compound & space group & system & functional & remark & frequency below which phonons carry 50% of the heat [THz] & MFP below which phonons contribute 50% of the lattice thermal conductivity [nm] \\
\hline
diamond cubic Si & Fd-3m, No. 227 & K(Si), charge state 0, 1 unpaired spin, K displaced from the lattice site, defect density 1e20 cm⁻³, RTA at 300 K & HSE06 (partly with r²SCAN force constants) + T-matrix and Boltzmann transport & the same calculation in r2SCAN missed its lab check; leaves out scattering by the defect's spin or reorientation; from a small supercell, whose images affect the defect strongly; rough, as an atom is too loosely held to be harmonic & 1.0 & 1700 \\
β-Si3N4 & P63/m & Se on N's site, 2c (on the threefold axis) N site, charge -1, no free-carrier scattering, 1e20 defects/cm³, 300 K, relaxation-time approximation & r²SCAN + T-matrix and Boltzmann transport & this method missed its lab check on dopants that give free carriers; the defect's scattering is probably a little low; may not be converged in the phonon mesh; this method makes the pure crystal's conductivity far too high & 2.6 & 470 \\
cubic ZnSe & - & C(Se), defect charge -2, conc. 1E20 cm-3, temp. 300 K, relaxation-time approx., w/o free-carrier scattering & PBEsol (partly with r²SCAN force constants) + T-matrix and Boltzmann transport & the same calculation in r2SCAN missed its lab check on dopants that give free carriers; the defect's scattering is probably a little low & 1.1 & 200 \\
zinc-blende InAs & F-43m, No. 216 & Pb(In), defect charge +1, conc. 1E20 cm-3, temp. 300 K, relaxation-time approx., w/o free-carrier scattering & HSE06 (partly with r²SCAN force constants) + T-matrix and Boltzmann transport & the same calculation in r2SCAN missed its lab check on dopants that give free carriers; the defect's scattering is probably a little low & 1.0 & 420 \\
wurtzite AlN & - & Co(i), defect charge -1, conc. 1E20 cm-3, temp. 300 K, relaxation-time approx., w/o free-carrier scattering & HSE06 (partly with r²SCAN force constants) + T-matrix and Boltzmann transport & the same calculation in r2SCAN missed its lab check on dopants that give free carriers; the defect's scattering is probably a little low; from a small supercell, whose images affect the defect strongly & 3.1 & 460 \\
zinc-blende InP & - & B(P), defect conc. 1E20/cm³, zero charge, 2 unpaired e⁻, temp. 300 K, relaxation-time approx. & PBEsol (partly with r²SCAN force constants) + T-matrix and Boltzmann transport & the same calculation in r2SCAN missed its lab check; leaves out scattering by the defect's spin or reorientation; rough, as its electronic state depends on the k-points; sensitive to a small gap between the defect's levels & 1.1 & 480 \\